Computed values

r2SCAN+rVV10 run on orthorhombic (Pca2_1) Hf0.5Zr0.5O2(001) ferroelectric capacitor with W(110) electrodes at zero bias, 8 cation planes thick, ordered alloy, bcc W strained to fit the film, single domain, polarization counted from cubic fluorite, with Si in place of all the outermost cations at its top interface, polarized away from the top interface, at the interface that the polarization points toward (remark: not checked against measurements; an interface reacted) finished: areal density of Hf(film)–W(electrode) contacts = 15.1 per nm², shortest Hf(film)–W(electrode) distance = 2.85 Å, average length of interfacial contacts between Hf atoms of the film and W atoms of the electrode = 3.31 Å